First-principles data

amorphous gallium-zinc oxide (1:1 Ga:Zn), Ga atom (bonded to 5 O at 1.85 to 2.03 Å), non-defective cell, melt-quench realization 5; HSE06 on r²SCAN geometries (remark: such values missed their lab check; a learned potential made the glass); ⁷¹Ga quadrupole coupling constant (C_Q) -15.5 MHz
amorphous indium gallium zinc oxide with an atomic ratio of In:Ga:Zn = 3:2:1, Ga atom (bonded to 5 O at 1.83 to 2.08 Å), non-defective cell, melt-quench realization 5; HSE06 on r²SCAN geometries (remark: such values missed their lab check; a learned potential made the glass); ⁷¹Ga quadrupole coupling constant (C_Q) -29.8 MHz